DFT results

- trigonal RhPt₂ [No. 164]: DFT-r2SCAN electron occupation of the 4d subshell per rhodium atom 8.1, EF-referenced center of mass of the occupied Rh 4d partial DOS -2.85 eV, electron occupation of the 5d subshell per platinum atom 8.9, EF-referenced center of mass of the occupied Pt 5d partial DOS -3.60 eV
- ScNi9Ge2 [P4/mmm]: DFT-r2SCAN electron occupation of the 3d subshell per scandium atom 2.1, EF-referenced center of mass of the occupied Sc 3d partial DOS -2.58 eV, electron occupation of the 3d subshell per nickel atom 8.9, EF-referenced center of mass of the occupied Ni 3d partial DOS -1.95 eV, electron occupation of the 4s subshell per germanium atom 1.5, EF-referenced center of mass of the occupied Ge 4s partial DOS -9.84 eV
- rhombohedral CsAg₂AlF₆ [No. 148]: DFT-r2SCAN electron occupation of the 5p subshell per cesium atom 5.9, band center ε_5p − E_VBM of occupied Cs states -6.35 eV, electron occupation of the 4d subshell per silver atom 10, band center ε_4d − E_VBM of occupied Ag states -0.57 eV, electron occupation of the 3p subshell per aluminum atom 0.5, band center ε_3p − E_VBM of occupied Al states -4.61 eV
- tetragonal MgHf₂Co₂ [No. 127]: DFT-r2SCAN electron occupation of the 5d subshell per hafnium atom 3.3, EF-referenced center of mass of the occupied Hf 5d partial DOS -2.25 eV, electron occupation of the 3d subshell per cobalt atom 7.9, EF-referenced center of mass of the occupied Co 3d partial DOS -1.87 eV